Computed values

When a (110)-oriented tetragonal BeGe2B2O8 surface [No. 142] is calculated with r²SCAN (remark: may be polar), the E_surf is 1.52 J m⁻².
When interstitial H in HfTa2C3 [Immm] is calculated with r²SCAN, the E_bind (single H interstitial) is -1.82 eV, the volume change on inserting one H atom is 3.2 Å³ and the net cell magnetic moment change ΔM for one added H atom is 0.00 Bohr magnetons.
We ran r²SCAN on Ir2SnTe [P-6m2] and found that its crystallographic density Dx is 13.26 g cm⁻³, its E_compound − E_competing phases is 194 meV/atom, its E_coh per atom is 5.05 eV/atom and its density of states at the Fermi level is 0.55 per eV per atom.
When trigonal HfGa18Lu17O53N [No. 156] is calculated with r²SCAN, the crystallographic density Dx is 8.20 g cm⁻³, the E_compound − E_competing phases is 26 meV/atom and the E_coh per atom is 6.09 eV/atom.
We ran r²SCAN on rhombohedral La3SnN (lanthanum tin nitride) [No. 166] (remark: the magnetic order is undecided) and found that its net spin moment is 0.09 μB/atom.
We ran r²SCAN on the (01-18) face of rhombohedral GaZr4N4 (gallium zirconium nitride) [No. 160] and found that its E_surf is 1.40 J m⁻².
We ran r²SCAN on the (210) surface of CuZn2GaTe4 [Pc] and found that its E_surf is 0.31 J m⁻².
When D0c AlPt3 is calculated with r²SCAN, the net spin moment is 0.00 μB/atom.
When NiPtP4 [P21/c] is calculated with the study of doping limits (r2SCAN, against HSE06's band edges), the p-type doping limit above the VBM is -0.85 eV and the n-type dopability limit below the conduction-band minimum (CBM) is -1.34 eV.
When triclinic Zn8Ta7HCO27 [No. 1] is calculated with a learned potential, on a structure that the potential relaxed and DFT didn't, the volume after relaxation with a machine-learning interatomic potential instead of DFT is 12.32 A^3/atom, the MLIP formation energy (MLIP-relaxed structure, no DFT relaxation) is -2.373 eV/atom and the machine-learned force field energy above the hull of competing phases (MLFF-optimised geometry, not optimised by DFT) is 120 meV/atom.
When Ba7Nb2O12 [R32] is calculated with r²SCAN, the formation energy from the elements is -3.04 eV/atom.
We ran r²SCAN on a (20-1)-oriented monoclinic ThCN surface [No. 12] and found that its E_surf is 0.87 J m⁻².
When orthorhombic BaTeO4 (barium tellurate) [No. 60] is calculated with HSE06, the calculated minimum direct band gap is 4.27 eV and the calculated band gap in the presence of spin-orbit coupling is 4.27 eV.
When Ba2ScInSe5 [Cmc21] is calculated with r2SCAN+rVV10, the crystallographic density Dx is 5.32 g cm⁻³, the E_compound − E_competing phases is 2 meV/atom and the E_coh per atom is 4.60 eV/atom.
We ran r2SCAN+rVV10 on Sn2GeO6 [P42/mnm] and found that its net spin moment is 0.00 μB/atom.
When α-sodium molybdate is calculated with HSE06, the net spin moment is 0.00 μB/atom.
We ran r2SCAN+rVV10 on monoclinic Sm5Sr16K3SbAsS22 [No. 8] and found that its crystallographic density Dx is 4.03 g cm⁻³ and its E_compound − E_competing phases is 29 meV/atom.
We ran a learned potential (on structures that it relaxed and DFT didn't) on rhombohedral LuGaO3 (lutetium gallium oxide) [No. 148] (ion: Cu, by: interstitial, directions: 1) and found that its MLIP migration barrier of interstitial Cu along the lowest-energy path is 1.41 eV.
When the (100) surface of HgZn2Si3As6 [C2] is calculated with r²SCAN, the E_surf is 0.71 J m⁻².
When tetragonal Be4GeN4 [No. 137] is calculated with HSE06, the calculated VBM–CBM gap is 4.33 eV.
When a neutral Ge vacancy defect (VGe) in triclinic Be3GeTe5 [No. 1] (μ_Ge at the Ge-rich limit) is calculated with r2SCAN+rVV10, the formation enthalpy is 2.14 eV.
We ran r²SCAN on orthorhombic Zr5Ge4 (zirconium germanide) [No. 64] and found that its highest magnetic moment on any atom is 0.12 Bohr magnetons, its saturation magnetisation μ_0M_s is 0.07 T, its Fermi-level spin polarization magnitude is 14 % and its energy gain of the FM state over the most stable alternative spin configuration is 5 meV per magnetic atom.
When orthorhombic PdSnTe3 (palladium tin telluride) [No. 62] is calculated with r2SCAN+rVV10, the net spin moment is 0.00 μB/atom.
When rhombohedral Ca2Mo3O8 (calcium molybdenum oxide) [No. 166] is calculated with HSE06, the calculated VBM–CBM gap is 2.16 eV.
We ran r²SCAN on hexagonal YCo3Ge2 (yttrium cobalt germanide) [No. 191] and found that its formation energy from the elements is -0.35 eV/atom.
We ran r²SCAN on orthorhombic CaTeO4 (calcium tellurate) [No. 60] and found that its electronic contribution to the dielectric constant from r2SCAN is 3.26.
We ran r²SCAN on trigonal WV15Mg31CuO72 [No. 143] and found that its formation energy from the elements is -2.75 eV/atom.
We ran r2SCAN+rVV10 on monoclinic Ca3C18F2 [No. 8] and found that its formation energy from the elements is -0.55 eV/atom.
When rhombohedral Au2Ti3C2Sb [No. 160] is calculated with r²SCAN, the calculated VBM–CBM gap is 0.00 eV.
When monoclinic Lu7GeNb7WO32 [No. 3] is calculated with r²SCAN, the calculated VBM–CBM gap is 1.88 eV.
When spinel cadmium aluminate is calculated with HSE06 with spin-orbit coupling where it matters, over all directions, the conduction-band effective mass is 0.35 m_0.
When monoclinic SnMgNa2Si4O12 [No. 13] is calculated with HSE06, the calculated band gap in the presence of spin-orbit coupling is 5.63 eV.